Simulation summary

Calculations on gas-phase protolytic ligand exchange between TiCl₄ and HN(CH₃)₂ forming Ti(N(CH₃)₂)Cl₃ and HCl with PW6B95-D3(BJ)//ωB97X-D3(BJ) (remark: the same calculation in ωB97M-V missed its lab check on transition metals' reaction enthalpies) yield an enthalpy change of the reaction at 298 K of 28.7 kJ/mol.
Calculations on the gas-phase oxidative addition Ir(C2H4)Cp + CH3CH2I → Ir(C2H4)(C2H5)CpI with PBE0-D3(BJ)//ωB97X-D3(BJ) (remark: the same calculation in ωB97M-V missed its lab check on transition metals' reaction enthalpies) yield an enthalpy change of the reaction at 298 K of -200.4 kJ/mol.
With ωB97M-V//ωB97X-D3(BJ), we obtain for the gas-phase conversion of SiCl(CH₃)₃ to CH₃Si(CH₃)₂SiH₃ via silylation by Si₂H₆ with release of SiH₃Cl (remark: not checked against measurements) an enthalpy change of the reaction at 298 K of 32.0 kJ/mol, a Gibbs free energy of reaction at 100 °C and 1 bar of 30.0 kJ/mol, a Gibbs free energy of reaction at 200 °C and 1 bar of 29.9 kJ/mol, a Gibbs free energy of reaction at 300 °C and 1 bar of 29.8 kJ/mol and a Gibbs free energy of reaction at 400 °C and 1 bar of 29.9 kJ/mol.
With rev-vdW-DF2//PBE0-D3(BJ), we obtain for the gas-phase reaction Al(CH3)Cl2 → Al(CH3)Cl + Cl (remark: not checked against measurements) a reaction enthalpy ΔrH at T = 298 K of 476.7 kJ/mol.
Calculations on the gas-phase reaction BH2F → BHF + H with optB88-vdW//PBE0-D3(BJ) (remark: not checked against measurements) yield a reaction enthalpy ΔrH at T = 298 K of 427.6 kJ/mol.
With PBE0-D3(BJ)//ωB97X-D3(BJ), we obtain for the gas-phase ligand exchange IrF6 + AlI3 → IrF5I + AlFI2 (remark: not checked against measurements; strong spin-orbit coupling is left out) an enthalpy change of the reaction at 298 K of -97.9 kJ/mol.
With CCSD(T)//PBE0-D3(BJ), we obtain for the gas-phase reaction SiH3(OEt) → SiH3(OH) + C2H4 (remark: not checked against measurements) a reaction enthalpy ΔHr at T = 298 K of 52.7 kJ/mol.
With PBE0-D3(BJ)//ωB97X-D3(BJ), we obtain for the gas-phase reaction MoO2Br2 + Si(OCH3)(OSiH3)3 → MoO2(OSi(OSiH3)3)Br + CH3Br (second reactant: a molecular model of a methoxy group; surface modeled: silica) (remark: not checked against measurements) an enthalpy change of the reaction at 298 K of -25.3 kJ/mol.
With ωB97M-V//PBE0-D3(BJ), we obtain for the gas-phase reaction AlCl2(NiPr2) → AlCl2(NHiPr) + propene (remark: not checked against measurements) a reaction enthalpy ΔHr at T = 298 K of 61.3 kJ/mol, a reaction Gibbs free energy at 298 K and 1 bar of 4 kJ/mol, a reaction Gibbs free energy at 500 K and 1 bar of -36 kJ/mol and a reaction Gibbs free energy at 700 K and 1 bar of -75 kJ/mol.
With PBE0-D3(BJ)//ωB97X-D3(BJ), we obtain for the gas-phase protolysis MoO2Cl2 + CH3OH → MoO2(CH3O)Cl + HCl (remark: the same calculation in ωB97M-V missed its lab check on transition metals' reaction enthalpies) an enthalpy change of the reaction at 298 K of 6.3 kJ/mol.
Calculations on the gas-phase reaction Si(NMe2)3(OiPr) → SiH(NMe2)3 + Me2CO with ωB97M(2)//PBE0-D3(BJ) (remark: not checked against measurements) yield a reaction enthalpy ΔHr at T = 298 K of 169.7 kJ/mol.
Calculations on the gas-phase reaction CH3CHCCCH2 → CH2CCCH + CH3 with r2SCAN-D4//PBE0-D3(BJ) (remark: not checked against measurements) yield a reaction enthalpy ΔrH at T = 298 K of 321.4 kJ/mol.
Calculations on the gas-phase reaction InBr3 + NH3 → InBr2(NH2) + HBr with CCSD(T)//PBE0-D3(BJ) (remark: not checked against measurements) yield a reaction enthalpy ΔHr at T = 298 K of 105.8 kJ/mol.
With ωB97M-V//PBE0-D3(BJ), we obtain for the gas-phase reaction Al(CH2CHCH2)I2 → Al(CH2CHCH)I + HI (remark: not checked against measurements) a reaction enthalpy ΔrH at T = 298 K of 227.7 kJ/mol.
With PBE0-D3(BJ), we obtain for the gas-phase reaction Sc(N(CH3)2)3 → Sc(N(CH3)2)2(CH3N) + CH3 (remark: not checked against measurements) a reaction enthalpy ΔrH at T = 298 K of 328.1 kJ/mol and a reaction entropy at 298 K and 1 bar of 188 J/(mol K).
With PBE0-D3(BJ)//ωB97X-D3(BJ), we obtain for the gas-phase protolysis Mo(CH2CHCH2)Cp(CO)2 + HCl → MoCpCl(CO)2 + CH3CHCH2 (remark: the same calculation in ωB97M-V missed its lab check on transition metals' reaction enthalpies) an enthalpy change of the reaction at 298 K of 26.5 kJ/mol.
With CCSD(T)//PBE0-D3(BJ), we obtain for the gas-phase reaction LaBr3 + H2O → LaBr2(OH) + HBr (remark: not checked against measurements) a reaction enthalpy ΔHr at T = 298 K of 44.7 kJ/mol.
Calculations on the gas-phase silylation Ru(C2H5)Cp(CO)2 + SiH4 → Ru(C2H5)(SiH3)(CO)2 + CpH with PW6B95-D3(BJ)//ωB97X-D3(BJ) (ωB97X-V for some structures) (remark: not checked against measurements) yield an enthalpy change of the reaction at 298 K of 135.5 kJ/mol.
With ωB97M-V//ωB97X-D3(BJ), we obtain for the gas-phase addition WO2Cl2 + H2 → W(OH)2Cl2 (remark: not checked against measurements; strong spin-orbit coupling is left out) an enthalpy change of the reaction at 298 K of 84.4 kJ/mol, a Gibbs free energy of reaction at 100 °C and 1 bar of 116.4 kJ/mol, a Gibbs free energy of reaction at 200 °C and 1 bar of 125.9 kJ/mol, a Gibbs free energy of reaction at 300 °C and 1 bar of 135.4 kJ/mol and a Gibbs free energy of reaction at 400 °C and 1 bar of 145.0 kJ/mol.
With PW6B95-D3(BJ)//ωB97X-D3(BJ) (ωB97X-V for some structures), we obtain for the gas-phase reaction Ru(C6H6) + C6H5OH → RuH(OC6H5)(C6H6) (second reactant: a molecular model of a phenolic hydroxyl; surface modeled: an oxidised carbon mask, or a resist) (remark: not checked against measurements) an enthalpy change of the reaction at 298 K of -163.2 kJ/mol.
Calculations on the gas-phase reaction SiH2I2 → SiH2I + I with r2SCAN-D4//PBE0-D3(BJ) (remark: not checked against measurements) yield a reaction enthalpy ΔrH at T = 298 K of 284.9 kJ/mol.
With rev-vdW-DF2//PBE0-D3(BJ), we obtain for the gas-phase reaction WOI3 → WI3 + O (remark: not checked against measurements) a reaction enthalpy ΔrH at T = 298 K of 746.9 kJ/mol.
Calculations on the gas-phase reaction NbOCl3 → NbOCl2 + Cl with optB88-vdW//PBE0-D3(BJ) (remark: not checked against measurements) yield a reaction enthalpy ΔrH at T = 298 K of 450.7 kJ/mol.
With r2SCAN-D4//PBE0-D3(BJ), we obtain for the gas-phase reaction WHCl5 → WCl4 + HCl (remark: not checked against measurements) a reaction enthalpy ΔHr at T = 298 K of 2.1 kJ/mol.
Calculations on gas-phase abstraction from TiI₄ by SiCl₃ to form TiI₃ and SiCl₃I with r2SCAN-D4//ωB97X-D3(BJ) (remark: the same calculation in ωB97M-V missed its lab check on transition metals' reaction enthalpies) yield an enthalpy change of the reaction at 298 K of -34.8 kJ/mol.
Calculations on the gas-phase reaction SiI3OCH3 → SiI2OCH3 + I with r2SCAN-D4//PBE0-D3(BJ) yield a reaction enthalpy ΔrH at T = 298 K of 275.1 kJ/mol.
With ωB97M(2)//PBE0-D3(BJ), we obtain for the gas-phase reaction Ir(EtCp)(CO)2 → Ir(EtCp)(CO) + CO (remark: not checked against measurements; a ground state's spin is unsure) a reaction enthalpy ΔrH at T = 298 K of 295.0 kJ/mol.
Calculations on the gas-phase reaction SiHMe(OEt)2 + H2O → SiHMe(OH)(OEt) + EtOH with r2SCAN-D4//PBE0-D3(BJ) (remark: not checked against measurements) yield a reaction enthalpy ΔHr at T = 298 K of 3.6 kJ/mol.
With ωB97M(2)//PBE0-D3(BJ), we obtain for the gas-phase reaction AsEt3 → AsHEt2 + C2H4 (remark: not checked against measurements) a reaction enthalpy ΔHr at T = 298 K of 112.7 kJ/mol.
With PW6B95-D3(BJ)//ωB97X-D3(BJ), we obtain for the bimolecular gas-phase addition step SiH₄ + MoOF₄ → Mo(SiH₃)(OH)F₄ (remark: not checked against measurements; a species has a lower, rearranged form) an enthalpy change of the reaction at 298 K of 97.7 kJ/mol.
With r2SCAN-D4//PBE0-D3(BJ), we obtain for the gas-phase reaction Sc(NMe2)3 + NH3 → Sc(NH2)(NMe2)2 + HNMe2 (remark: not checked against measurements) a reaction enthalpy ΔHr at T = 298 K of -0.6 kJ/mol.
With PBE0-D3(BJ), we obtain for the gas-phase reaction WO2Et2 → WO2HEt + C2H4 (remark: not checked against measurements) a reaction enthalpy ΔHr at T = 298 K of 141.7 kJ/mol and a reaction entropy at 298 K and 1 bar of 140 J/(mol K).